DFT results

detailed balance with unit sticking on rev-vdW-DF2 gives Al(CH3)2Cl adsorbed on Mo(321) (remark: this method missed its lab check on binding energies; some starts fell apart, so it may be short-lived) a log10(k_des/s⁻¹) at 200 °C of -10.2, a log10(k_des/s⁻¹) at 300 °C of -5.1 and a log10(k_des/s⁻¹) at 400 °C of -1.7.
detailed balance with unit sticking on rev-vdW-DF2 predicts that Ru(10-15) with adsorbed CH2CHCHCH2 (remark: this method missed its lab check on binding energies) has a log10(k_des/s⁻¹) at 200 °C of -15.5, a log10(k_des/s⁻¹) at 300 °C of -9.7 and a log10(k_des/s⁻¹) at 400 °C of -5.7.
detailed balance with unit sticking on optB88-vdW//rev-vdW-DF2 gives MoOBr4 adsorbed on Si-terminated hexagonal MoSi2(10-11) (remark: the same calculation in rev-vdW-DF2 missed its lab check on binding energies; the surface itself rearranges) a log10(k_des/s⁻¹) at 200 °C of -17.6, a log10(k_des/s⁻¹) at 300 °C of -11.3 and a log10(k_des/s⁻¹) at 400 °C of -7.0.
detailed balance with unit sticking on optB88-vdW//rev-vdW-DF2 gives Co(0001) with adsorbed CH3NCH2 (remark: the same calculation in rev-vdW-DF2 missed its lab check on binding energies) a log10(k_des/s⁻¹) at 200 °C of 3.3, a log10(k_des/s⁻¹) at 300 °C of 5.8 and a log10(k_des/s⁻¹) at 400 °C of 7.5.
detailed balance with unit sticking on RPBE//rev-vdW-DF2 predicts that TaF4 adsorbate on Al3Ta(110), Al-terminated (remark: the same calculation in rev-vdW-DF2 missed its lab check on binding energies) has a log10(k_des/s⁻¹) at 200 °C of -1.7, a log10(k_des/s⁻¹) at 300 °C of 1.7 and a log10(k_des/s⁻¹) at 400 °C of 4.0.
detailed balance with unit sticking on r²SCAN+rVV10//rev-vdW-DF2 predicts that SiCl2 adsorbate on Mo3Si(110), Si-terminated (remark: the same calculation in rev-vdW-DF2 missed its lab check on binding energies) has a log10(k_des/s⁻¹) at 200 °C of -10.4, a log10(k_des/s⁻¹) at 300 °C of -5.6 and a log10(k_des/s⁻¹) at 400 °C of -2.3.
detailed balance with unit sticking on RPBE//rev-vdW-DF2 predicts that adsorbed HCp on the (110) surface of CoAl terminated by both aluminum and cobalt (remark: the same calculation in rev-vdW-DF2 missed its lab check on binding energies) has a log10(k_des/s⁻¹) at 200 °C of 11.3, a log10(k_des/s⁻¹) at 300 °C of 12.5 and a log10(k_des/s⁻¹) at 400 °C of 13.3.
detailed balance with unit sticking on rev-vdW-DF2 gives TiCpCl3 adsorbed on Si-terminated C49-TiSi2(021) (axes a < c < b) (remark: this method missed its lab check on binding energies) a log10(k_des/s⁻¹) at 200 °C of 12.5, a log10(k_des/s⁻¹) at 300 °C of 13.3 and a log10(k_des/s⁻¹) at 400 °C of 13.8.